low-density a-InGaZnO4 (ρ = 4.75 g/cm³), In atom (neighbours O at 2.05, 2.06, 2.08, 2.15 and 2.24 Å; nearest metal Ga at 2.78 Å), quenched sample no. 5, free of defects / r2SCAN ΔSCF (remark: not checked against measurements; a learned potential made the glass) / indium 3d core-level binding energy minus its mean value in the film without defects 0.15 eV
vacuum-separated Hf0.5Zr0.5O2 (111) slab containing 5 cation planes and constructed from the non-centrosymmetric orthorhombic structure (space group Pca2_1), c-axis polarization, alternating hafnium and zirconium planes, uptake of 2 OH⁻ per 45 Å² on the positive face and as many H⁺ on the negative face / PBEsol on r2SCAN+rVV10 geometries (remark: not checked against measurements; it may have no barrier to the lower form; sensitive to the arrangement of H; only metastable) / vacuum level (VL) offset of the +P face with respect to the −P face 0.26 eV
gaseous Hf(NMe2)2(OH), name: bis(dimethylamido)(hydroxo)hafnium / PBE0-D3(BJ)//ωB97X-D3(BJ) (remark: not checked against measurements) / vertical ionization potential 5.81 eV / adiabatic ionization energy 5.57 eV / EA_vert 0.09 eV / adiabatic electron affinity EA_ad 0.22 eV / VDE of the anion 0.47 eV
alpha-quartz SiO2 in P3_221, O_{i}–Zr_{Si} center, charge +2, spin 1, about C1 symmetry, nucleus: Zr with 5 O at 1.89 to 2.36 Å, part of the defect, 3.45 Å from the atom with the most spin / DD-PBE0 on HSE06 geometries (remark: the isotropic part lacks core polarization) / axial hyperfine parameter b of ⁹¹Zr (defined by A∥ = a + 2b) -0.14 MHz
bare monoclinic HfO2(-111), ordered monolayer of the sulfonic acid C6H6O3S (R-SO3H → RSO3* + H*, R = phenyl, H* on a surface anion) / r2SCAN+rVV10 on rev-vdW-DF2 geometries (remark: not checked against measurements; a small difference, which magnifies errors) / ΔE_rxn per additional molecule for a coverage change from 2.29 to 4.58 nm⁻² (exothermic if negative) -1.9 eV
gas-phase unimolecular decomposition of the GaH3(CO) cation to GaH2(CO) + H⁺ / ωB97M-V//ωB97X-D3(BJ) (remark: not checked against measurements) / dissociation energy at 0 K 6.89 eV
gaseous Hf(OEt)2⁻, doublet, anion of: diethoxohafnium / ωB97X-D3(BJ) / Hf Hirshfeld charge -0.19 e / Hirshfeld charge on each ethoxo ligand -0.41 e / Hirshfeld spin on Hf 0.99 / Hirshfeld spin population on each ethoxo ligand 0.01
a regular Zn-O bond near the interface of amorphous SiO2 on amorphous InGaZnO4, 0.6 Å into the amorphous SiO2 from interface 1, total charge 0, reaction: Zn-O + HCl → Zn-Cl + H-O / r2SCAN+rVV10 (remark: one path at one site in one model; not checked against measurements) / Ea (forward) 2.52 eV / activation energy of the reverse reaction 0.38 eV / ΔE = E_final − E_initial 2.13 eV